HSE06 on r2SCAN+rVV10 geometries gives t-phase Hf<sub>0.75</sub>Zr<sub>0.25</sub>O<sub>2</sub> (P42/nmc) with 6.25% Al (cation-site basis) and 1.56% compensating O vacancies (O-site basis) (0 GPa, Hf<sub>23</sub>Zr<sub>7</sub>Al<sub>2</sub>O<sub>63</sub> quasirandom supercell, single configuration) (remark: not checked against measurements; the tetragonal cell is distorted, and is tetragonal only on average) a highest filled level relative to the polar Pca21 phase's (aligned at the anions) of -0.04 eV and a lowest empty level relative to the polar Pca21 phase's (aligned at the anions) of 0.50 eV. HSE06 on r2SCAN+rVV10 geometries gives Zn/Mo co-substituted ZrO<sub>2</sub> (monoclinic, P21/c) with cation fractions of 3.12% and 3.12%, respectively (0 GPa, Zr<sub>30</sub>ZnMoO<sub>64</sub> quasirandom supercell, single configuration) (remark: not checked against measurements) a highest filled level relative to the polar Pca21 phase's (aligned at the anions) of -0.02 eV and a lowest empty level relative to the polar Pca21 phase's (aligned at the anions) of -0.09 eV. HSE06 on r2SCAN+rVV10 geometries gives t-phase ZrO<sub>2</sub> (space group P42/nmc) with 3.12 cation% Ca and 6.25 cation% Nb (0 GPa, Zr<sub>29</sub>Nb<sub>2</sub>CaO<sub>64</sub> quasirandom supercell, single configuration) (remark: not checked against measurements) a highest filled level relative to the polar Pca21 phase's (aligned at the anions) of -0.16 eV and a lowest empty level relative to the polar Pca21 phase's (aligned at the anions) of 0.19 eV. HSE06 on r2SCAN+rVV10 geometries gives monoclinic (P21/c) ZrO2 with Si on 3.12% of the cation sites and Ti on 3.12% of the cation sites (stress-free, one quasi-random Zr30SiTiO64 cell) (remark: not checked against measurements; the polar phase is strongly distorted) a highest filled level relative to the polar Pca21 phase's (aligned at the anions) of 0.07 eV and a lowest empty level relative to the polar Pca21 phase's (aligned at the anions) of -0.06 eV. HSE06 on r2SCAN+rVV10 geometries predicts that antipolar orthorhombic (Pbca) Hf0.5Zr0.5O2 with S on 6.25% of the anion sites (0 GPa, Hf<sub>16</sub>Zr<sub>16</sub>O<sub>60</sub>S<sub>4</sub> quasirandom supercell, single configuration) (remark: not checked against measurements) has a highest filled level relative to the polar Pca21 phase's (aligned at the anions) of 0.21 eV and a lowest empty level relative to the polar Pca21 phase's (aligned at the anions) of -0.02 eV. HSE06 on r2SCAN+rVV10 geometries predicts that t-phase Hf<sub>0.5</sub>Zr<sub>0.5</sub>O<sub>2</sub> (space group P42/nmc) with 3.12 cation% Mg and 6.25 cation% Ta (0 GPa, Zr<sub>15</sub>Hf<sub>14</sub>Ta<sub>2</sub>MgO<sub>64</sub> quasirandom supercell, single configuration) (remark: not checked against measurements; the tetragonal cell is distorted, and is tetragonal only on average) has a highest filled level relative to the polar Pca21 phase's (aligned at the anions) of -0.11 eV and a lowest empty level relative to the polar Pca21 phase's (aligned at the anions) of 0.12 eV. HSE06 on r2SCAN+rVV10 geometries predicts that monoclinic Hf<sub>0.75</sub>Zr<sub>0.25</sub>O<sub>2</sub>, space group P21/c, with Ge substituted on 3.12% of the cation sublattice (0 GPa, Hf<sub>23</sub>Zr<sub>8</sub>GeO<sub>64</sub> quasirandom supercell, single configuration) (remark: not checked against measurements) has a highest filled level relative to the polar Pca21 phase's (aligned at the anions) of 0.08 eV and a lowest empty level relative to the polar Pca21 phase's (aligned at the anions) of -0.22 eV. HSE06 on r2SCAN+rVV10 geometries gives the tetragonal (P42/nmc) phase of ZrO<sub>2</sub> with cation-site Y on 6.25% of cation sites and anion-site H on 3.12% of anion sites (0 GPa, Zr<sub>30</sub>Y<sub>2</sub>O<sub>62</sub>H<sub>2</sub> quasirandom supercell, single configuration) (remark: not checked against measurements) a highest filled level relative to the polar Pca21 phase's (aligned at the anions) of 0.16 eV and a lowest empty level relative to the polar Pca21 phase's (aligned at the anions) of 0.09 eV. HSE06 on r2SCAN+rVV10 geometries predicts that antipolar orthorhombic (Pbca) ZrO2 with Ho on 6.25% of the cation sites and compensating vacancies on 1.56% of the O sites (stress-free, one quasi-random Zr30Ho2O63 cell) (remark: not checked against measurements; 4f levels left out) has a highest filled level relative to the polar Pca21 phase's (aligned at the anions) of -0.10 eV and a lowest empty level relative to the polar Pca21 phase's (aligned at the anions) of -0.01 eV.